Simulation summary

crystal  symmetry  functional  ΔEf [eV atom⁻¹]  experimental value
YHf3S6  I41/amd  r²SCAN+rVV10  -1.88  -
Zr2Si  I4/mcm  DFT (r2SCAN)  -0.83  formation enthalpy = -210 kJ/mol (298 K)
K2Cd2W2Te4I3Cl3  R3  r²SCAN+rVV10  -0.88  -
MgTe  R-3m  DFT (r2SCAN)  -1.00  MgTe (wurtzite (B4), P63mc): formation enthalpy = -208 kJ/mol, or -1.08 eV/atom (298 K)
Tl2Ag2HgZn3As4Se12  C2  r²SCANh  -0.42  -
BaV2O6  C2/m  r²SCAN+rVV10  -2.84  BaV2O6 (C222): formation enthalpy = -2282 kJ/mol (298 K)
Cu2AlBSe4  I-4  DFT (r2SCAN)  -0.46  -
Bi2O3  C2/c  r²SCAN+rVV10  -1.32  Bi2O3 (P21/c): formation enthalpy = -573.9 kJ/mol